First-principles data

When the reaction Ga* + F* + Hdmae(g) → Ga(dmae)* + HF(g) (dmae = 2-dimethylaminoethoxide) at a top Ga atom (originally bonded to 3 F and 2 O) on fluorinated β-Ga2O3(010), with 11.6 F per nm² (1.37 nm² cell) is calculated with RPBE//r2SCAN+rVV10 (remark: not checked against measurements; the surface is metastable, as it has a lower form), the reaction energy of ligand uptake is -0.43 eV.

We ran rev-vdW-DF2//r2SCAN+rVV10 on the reaction Ti(acac)* + F* + Hacac(g) → Ti(acac)2* + HF(g) at a top Ti atom (originally bonded to 4 O and 2 F) on anatase TiO$_{2}$(101) after fluorination to 10.3 F nm⁻² (1.16 nm² cell) (remark: not checked against measurements; crowded by its periodic images) and found that its reaction energy of ligand uptake is 0.33 eV.

We ran r2SCAN+rVV10 on the reaction MgI* + Cl* + HI(g) → MgI2* + HCl(g) at a top Mg atom (originally bonded to 5 Cl) on MgCl2(10-14) (1.56 nm² cell) (remark: not checked against measurements) and found that its reaction energy of ligand uptake is 0.17 eV.

We ran ωB97M-V//r2SCAN+rVV10 on the reaction InCl3(PEt3)* + PEt3(g) → InCl3(PEt3)2* at a top In atom (originally bonded to 5 O) on clean (111) surface of bixbyite In$_{2}$O$_{3}$ (1.78 nm² cell) (remark: not checked against measurements; a state may be metastable) and found that its reaction energy of ligand uptake is -0.97 eV.

When the reaction Li* + F* + Sn(acac)2(g) → Li(acac)* + SnF(acac)(g) at a top Li atom (originally bonded to 5 F) on LiF(100) (1.18 nm² cell) is calculated with HSE06-D3(BJ)//r2SCAN+rVV10 (remark: not checked against measurements), the reaction energy of ligand uptake is 0.58 eV.

When the reaction HfI2* + F* + HI(g) → HfI3* + HF(g) at a top Hf atom (originally bonded to 6 F) on (100) surface of HfF$_{4}$ (1.52 nm² cell) is calculated with ωB97M-V//r2SCAN+rVV10 (remark: not checked against measurements; a state may be metastable), the reaction energy of ligand uptake is 0.95 eV.

When the reaction Al* + F* + SiH4(g) → AlH* + SiH3F(g) at a top Al atom (originally bonded to 3 F and 3 O) on fluorinated (0001)-oriented alpha-phase Al$_{2}$O$_{3}$, fluorine areal density 10.2×10¹⁴ cm⁻² (in a rebuilt form of the surface, 1.37 nm² cell) is calculated with r2SCAN+rVV10 (remark: not checked against measurements; a state may be metastable; the starting site has a lower form; the surface has many rebuilt forms, and lower ones may exist), the reaction energy of ligand uptake is 0.73 eV.

When the reaction Ba* + F* + SiI4(g) → BaI* + SiFI3(g) at a top Ba atom (originally bonded to 7 F) on (111) surface of BaF$_{2}$ (1.48 nm² cell) is calculated with rev-vdW-DF2//r2SCAN+rVV10 (remark: not checked against measurements), the reaction energy of ligand uptake is -0.74 eV.

When the reaction Al(OCH3)2* + F* + Si(CH3)3(OCH3)(g) → Al(OCH3)3* + SiF(CH3)3(g) at a top Al atom (originally bonded to 4 F and 2 O) on amorphous AlOF (in a rebuilt form of the surface, 1.39 nm² cell) is calculated with RPBE//r2SCAN+rVV10 (remark: not checked against measurements; one site of one small amorphous model), the reaction energy of ligand uptake is 0.10 eV.

When the reaction Al* + F* + Hhfac(g) → Al(hfac)* + HF(g) at the added Al atom (originally bonded to 5 F) on α-AlF$_{3}$(01$\bar{1}$2) with one extra AlF$_{3}$ formula unit (1.92 nm² cell) is calculated with r2SCAN+rVV10 (remark: not checked against measurements; a state may be metastable), the reaction energy of ligand uptake is -0.66 eV.

When the reaction Zn(NMe3)* + NMe3(g) → Zn(NMe3)2* at a top Zn atom (originally bonded to 4 Cl) on δ-phase ZnCl$_{2}$(100) (1.82 nm² cell) is calculated with RPBE//r2SCAN+rVV10 (remark: not checked against measurements; a state may be metastable; includes a rearrangement of the surface), the reaction energy of ligand uptake is 0.81 eV.

When the reaction Hf(HCOO)3* + F* + HCOOH(g) → Hf(HCOO)4* + HF(g) at a top Hf atom (originally bonded to 5 F and 1 O) on amorphous HfO$_{2}$ surface with an F coverage of 6.7 nm⁻² (1.19 nm² cell) is calculated with r2SCAN+rVV10 (remark: not checked against measurements; a state may be metastable; one patch of a glass that a learned potential made; the surface is metastable, as it has a lower form), the reaction energy of ligand uptake is 0.23 eV.

We ran ωB97M-V//r2SCAN+rVV10 on the reaction Sc* + F* + CH4(g) → Sc(CH3)* + HF(g) at a top Sc atom (originally bonded to 6 F) on sixfold-coordinated site on ScF$_{3}$(100) (1.62 nm² cell) (remark: not checked against measurements) and found that its reaction energy of ligand uptake is 2.61 eV.

We ran rev-vdW-DF2//r2SCAN+rVV10 on the reaction Ni* + CH3COOH(g) → Ni(CH3COO)* + H* (on O) at a top Ni atom (originally bonded to 5 O) on bare NiO(100) (1.38 nm² cell) (remark: not checked against measurements) and found that its reaction energy of ligand uptake is -1.25 eV.

When the reaction ZnCl2* + CH3CN(g) → ZnCl2(CH3CN)* at a top Zn atom (originally bonded to 3 O) on wurtzite-type ZnO(10$\bar{1}$0), clean surface (1.34 nm² cell) is calculated with RPBE//r2SCAN+rVV10 (remark: not checked against measurements; a state may be metastable), the reaction energy of ligand uptake is -0.41 eV.

We ran ωB97M-V//r2SCAN+rVV10 on the reaction Cd(CH3)* + F* + Al(CH3)3(g) → Cd(CH3)2* + AlF(CH3)2(g) at a top Cd atom (originally bonded to 7 F) on (111) surface of CdF$_{2}$ (1.50 nm² cell) (remark: not checked against measurements; a state may be metastable) and found that its reaction energy of ligand uptake is 0.85 eV.